DFT results

With DFT (r2SCAN), we obtain for LaCoPdGe2 [I-4m2] (remark: metallic, and in good metals electrons carry most of the heat) a B/G of 1.78, a vl of 4.86 km/s, a vt of 2.75 km/s, a vm of 3.06 km/s, a Debye temperature of 344 K and a minimum lattice thermal conductivity of 0.82 W m-1 K-1.
With DFT (r2SCAN), we obtain for AlCu2Se2S [No. 9] (remark: metallic, and in good metals electrons carry most of the heat) a B/G of 3.13, a vl of 4.82 km/s, a vt of 2.28 km/s, a vm of 2.57 km/s, a Debye temperature of 281 K and a minimum lattice thermal conductivity of 0.71 W m-1 K-1.
Calculations on LaPd3Au2 [P6/mmm] with DFT (r2SCAN) (remark: metallic, and in good metals electrons carry most of the heat) yield a B/G of 2.70, a vl of 4.06 km/s, a vt of 2.02 km/s, a vm of 2.27 km/s, a Debye temperature of 251 K and a minimum lattice thermal conductivity of 0.62 W m-1 K-1.
With DFT (r2SCAN), we obtain for HfAlCuS4 [No. 74] a B/G of 2.17, a vl of 5.45 km/s, a vt of 2.91 km/s, a vm of 3.25 km/s, a Debye temperature of 364 K and a minimum lattice thermal conductivity of 0.89 W m-1 K-1.
Calculations on BiSb3 [No. 166] with r2SCAN+rVV10 yield a B/G of 1.64, a vl of 3.02 km/s, a vt of 1.75 km/s, a vm of 1.94 km/s, a Debye temperature of 182 K and a minimum lattice thermal conductivity of 0.36 W m-1 K-1.
With DFT (r2SCAN), we obtain for PtNiFeV [No. 119] (remark: metallic, and in good metals electrons carry most of the heat) a B/G of 2.10, a vl of 5.24 km/s, a vt of 2.83 km/s, a vm of 3.15 km/s, a Debye temperature of 401 K and a minimum lattice thermal conductivity of 1.1 W m-1 K-1.
Calculations on BaSnP2O8 [No. 147] with DFT (r2SCAN) yield a B/G of 1.31, a vl of 4.90 km/s, a vt of 3.02 km/s, a vm of 3.33 km/s, a Debye temperature of 414 K and a minimum lattice thermal conductivity of 1.1 W m-1 K-1.
Calculations on GaRh2B2 [No. 139] with DFT (r2SCAN) (remark: metallic, and in good metals electrons carry most of the heat) yield a B/G of 2.76, a vl of 6.13 km/s, a vt of 3.03 km/s, a vm of 3.40 km/s, a Debye temperature of 454 K and a minimum lattice thermal conductivity of 1.4 W m-1 K-1.
Calculations on CrMoTa6 [No. 139] with DFT (r2SCAN) (remark: metallic, and in good metals electrons carry most of the heat) yield a B/G of 2.70, a vl of 4.39 km/s, a vt of 2.19 km/s, a vm of 2.45 km/s, a Debye temperature of 284 K and a minimum lattice thermal conductivity of 0.74 W m-1 K-1.
With r2SCAN+rVV10, we obtain for Rh2SrBaGe2 [No. 99] (remark: metallic, and in good metals electrons carry most of the heat) a B/G of 1.37, a vl of 3.31 km/s, a vt of 2.01 km/s, a vm of 2.22 km/s, a Debye temperature of 222 K and a minimum lattice thermal conductivity of 0.46 W m-1 K-1.
With DFT (r2SCAN), we obtain for PdIr2Rh3 [No. 123] (remark: metallic, and in good metals electrons carry most of the heat) a B/G of 1.87, a vl of 5.58 km/s, a vt of 3.12 km/s, a vm of 3.47 km/s, a Debye temperature of 428 K and a minimum lattice thermal conductivity of 1.1 W m-1 K-1.
Calculations on C12H33F12N6NaO12Si2 [No. 2] with r2SCAN+rVV10 yield a B/G of 2.60, a vl of 4.77 km/s, a vt of 2.40 km/s, a vm of 2.69 km/s, a Debye temperature of 397 K and a minimum lattice thermal conductivity of 1.3 W m-1 K-1.